When InGaZnO4 (R3m) with Ti on 11.1% of the Ga sites (1.4×10²¹ cm⁻³) (crystal with Ga and Zn in separate layers, periodic array of neutral dopants, at the undoped r2SCAN lattice, no spin-orbit coupling) is calculated with TASK on r²SCAN geometries (remark: the same calculation in HSE06 missed its lab check; dopant states pin the Fermi level, so the carrier count is an estimate), the calculated doping-induced change in the separation of the host-like conduction and valence band edges is 0.117 eV.
We ran RPBE + defect scattering theory on off-center S on the Ta site in Ta (Im-3m) and found that its residual resistivity per atomic percent in the dilute limit is 6.85 μΩ cm per at.%.
We ran PBEsol (partly with r²SCAN force constants) + T-matrix and Boltzmann transport on B-site Ni in zinc-blende BN (neutral charge state, spin magnetic moment 3 μ_B) (remark: the same calculation in r2SCAN missed its lab check; leaves out scattering by the defect's spin or reorientation; from a small supercell, whose images affect the defect strongly) and found that its number density of defects degrading the 300 K lattice thermal conductivity by 10% is 3.4e+18 per cm³ and its number density of defects degrading the 300 K lattice thermal conductivity by 50% is 6.8e+19 per cm³.
When Si-site Cd in beta-Si3N4 (total spin moment of 1 μB in the +1 charge state and 2 μB in the 0 charge state) is calculated with DD-r²SCAN (remark: the spin is unsure), the (1+/0) charge transition level above the VBM is 0.40 eV and the (1+/0) charge transition level below the CBM is 6.55 eV.